The (100) surface of AgSr8 (I4/mmm, #139) (20.5-Å-thick slab) was studied in DFT (PBEsol), where its surface energy σ equals 0.36 J/m². The (11-20) surface of Ni3Ag3Sn2 (R-3m) (8.7 Å film) was studied in MACE-MPA-0 (machine-learned potential), where its surface energy σ equals 0.86 J/m². The (311) surface of L12-ordered CuAu3 (7.2-Å-thick slab) was studied in DFT (PBEsol), where its surface energy σ equals 1.31 J/m². Within hybrid DFT (HSE06), the (11-20) surface of Ni3Co4Ir (P3m1, #156) (6.3-Å-thick slab) (remark: doubtful: it includes the strain energy of another functional's geometry) is found to have a surface energy σ of 1.96 J/m².